compound; space group; case; method; result
Mg2Ga2SeS4; #164; (0001) slab, terminated by S over Ga; r2SCAN+rVV10; "energy per unit area to cleave the crystal 16.2 meV/Å^2; direction-averaged surface stress (tensile positive) 0.1 N/m"
PtP2O6F2; #147; (0001) slab, terminated by F over P; r2SCAN+rVV10; "energy per unit area to cleave the crystal 14.7 meV/Å^2; direction-averaged surface stress (tensile positive) 0.1 N/m"
CdI2-type MgI2; #164; (0001) slab, terminated by I over Mg; r2SCAN+rVV10; "energy per unit area to cleave the crystal 12.6 meV/Å^2; direction-averaged surface stress (tensile positive) 0.0 N/m"
1T-HfTe2; -; (0001) slab, terminated by Te over Hf; r2SCAN+rVV10; "energy per unit area to cleave the crystal 20.7 meV/Å^2; direction-averaged surface stress (tensile positive) 0.0 N/m"
AgAuCl4; C2/c; (100) surface, ending in Cl over Cl and AgAu; r2SCAN+rVV10; "energy per unit area to cleave the crystal 16.1 meV/Å^2; direction-averaged surface stress (tensile positive) 0.0 N/m"
Pb2O3; R-3; (0001) surface, ending in Pb over 3 O; r2SCAN meta-GGA; "energy per unit area to cleave the crystal 7.7 meV/Å^2; direction-averaged surface stress (tensile positive) 0.4 N/m"
EuUI6; #15; (001) slab, terminated by 3 I over EuU; r2SCAN+rVV10; "energy per unit area to cleave the crystal 11.0 meV/Å^2; direction-averaged surface stress (tensile positive) 0.0 N/m"
PtB2S4O16; #2; (100) slab, terminated by O over SO2; r2SCAN+rVV10; "energy per unit area to cleave the crystal 14.6 meV/Å^2; direction-averaged surface stress (tensile positive) 0.1 N/m"
Ge2Se3; R-3m; (0001) surface, ending in Se over Ge; r2SCAN+rVV10; "energy per unit area to cleave the crystal 22.0 meV/Å^2; direction-averaged surface stress (tensile positive) 0.0 N/m"
Zn(NO3)2·2H2O; P21/c; (100) surface, ending in O over H; r2SCAN+rVV10; "energy per unit area to cleave the crystal 34.1 meV/Å^2; E_SS − E_V (filled surface states) 0.22 eV; direction-averaged surface stress (tensile positive) 0.2 N/m"
V7S12; #12; (001) slab, terminated by 3 S over 3 V, 3 S and V; r2SCAN+rVV10; "energy per unit area to cleave the crystal 26.1 meV/Å^2; direction-averaged surface stress (tensile positive) 0.0 N/m"
molybdite (MoO3); -; (100) slab, terminated by O over Mo; r2SCAN+rVV10; "energy per unit area to cleave the crystal 26.4 meV/Å^2; direction-averaged surface stress (tensile positive) 0.5 N/m"
NaBC6H3F5; #4; (001) slab, terminated by F over F and C; r2SCAN+rVV10; "energy per unit area to cleave the crystal 12.0 meV/Å^2; direction-averaged surface stress (tensile positive) 0.0 N/m"
Ta2PdS6; #12; (20-1) slab, terminated by S over 2 S; r2SCAN+rVV10; "energy per unit area to cleave the crystal 24.1 meV/Å^2; direction-averaged surface stress (tensile positive) 0.2 N/m"
ZrS2; #166; (0001) slab, terminated by S over Zr, S and S; r2SCAN+rVV10; "energy per unit area to cleave the crystal 17.5 meV/Å^2; direction-averaged surface stress (tensile positive) 0.0 N/m"
InSiSe3; #12; (001) slab, terminated by Se over Si; r2SCAN+rVV10; "energy per unit area to cleave the crystal 17.7 meV/Å^2; direction-averaged surface stress (tensile positive) 0.1 N/m"
PtS2; #166; (0001) slab, terminated by S over Pt; r2SCAN+rVV10; "energy per unit area to cleave the crystal 12.6 meV/Å^2; direction-averaged surface stress (tensile positive) 0.0 N/m"
Mn2TiS6; P-3m1; (0001) surface, ending in S over Mn, S and S; r2SCAN+rVV10; "energy per unit area to cleave the crystal 21.4 meV/Å^2; direction-averaged surface stress (tensile positive) 0.1 N/m"
AgTaO(SeO3)2; #63; (100) slab, terminated by Se over O; r2SCAN+rVV10; "energy per unit area to cleave the crystal 39.3 meV/Å^2; direction-averaged surface stress (tensile positive) 0.2 N/m"
InSiTe; #166; (0001) slab, terminated by Te over In; r2SCAN+rVV10; "energy per unit area to cleave the crystal 16.7 meV/Å^2; direction-averaged surface stress (tensile positive) 0.0 N/m"
C8H8CoN4O2S2; #14; (010) slab, terminated by H over H and C; r2SCAN+rVV10; "energy per unit area to cleave the crystal 14.5 meV/Å^2; direction-averaged surface stress (tensile positive) 0.0 N/m"
Ge4Se3S; P-1; (001) surface, ending in Ge over Ge and 2 Se; r2SCAN+rVV10; "energy per unit area to cleave the crystal 31.4 meV/Å^2; direction-averaged surface stress (tensile positive) 0.0 N/m"
Bi3TeS2; P-3m1; (0001) surface, ending in S over Bi; r2SCAN+rVV10; "energy per unit area to cleave the crystal 18.2 meV/Å^2; direction-averaged surface stress (tensile positive) 0.2 N/m"
ZrS3; #63; (010) slab, terminated by 2 S over Zr; r2SCAN+rVV10; "energy per unit area to cleave the crystal 18.0 meV/Å^2; direction-averaged surface stress (tensile positive) -0.1 N/m"
CaAl6(SO4)4(OH)12; #166; (0001) slab, terminated by O (out of 4 O) over S, 3 O (out of 4 O) and 3 H; r2SCAN+rVV10; "energy per unit area to cleave the crystal 52.9 meV/Å^2; offset of the empty surface band minimum below the bulk CBM 0.15 eV; direction-averaged surface stress (tensile positive) 0.0 N/m"
IrNb3S8; #15; (001) slab, terminated by S over 2 S; r2SCAN+rVV10; "energy per unit area to cleave the crystal 24.3 meV/Å^2; direction-averaged surface stress (tensile positive) 0.1 N/m"
beta-V2O5; #11; (001) slab, terminated by a half layer of O over O; r2SCAN+rVV10; "energy per unit area to cleave the crystal 25.5 meV/Å^2; direction-averaged surface stress (tensile positive) 0.2 N/m"
HfTi2Te6; #162; (0001) slab, terminated by 3 Te over HfTi2; r2SCAN+rVV10; "energy per unit area to cleave the crystal 22.6 meV/Å^2; direction-averaged surface stress (tensile positive) 0.1 N/m"
BaIrSi; #129; (001) slab, terminated by Ba over Si; r2SCAN+rVV10; "energy per unit area to cleave the crystal 39.7 meV/Å^2; direction-averaged surface stress (tensile positive) 0.0 N/m"
NbOI2; #5; (100) slab, terminated by I over I and Nb2O2; r2SCAN+rVV10; "energy per unit area to cleave the crystal 17.0 meV/Å^2; direction-averaged surface stress (tensile positive) 0.1 N/m"
FeTaTe3; #11; (100) slab, terminated by Te over Te and Te; r2SCAN+rVV10; "energy per unit area to cleave the crystal 21.7 meV/Å^2; direction-averaged surface stress (tensile positive) 0.1 N/m"
PdH2S4O14; #14; (100) slab, terminated by H over O; r2SCAN+rVV10; "energy per unit area to cleave the crystal 28.8 meV/Å^2; direction-averaged surface stress (tensile positive) -0.1 N/m"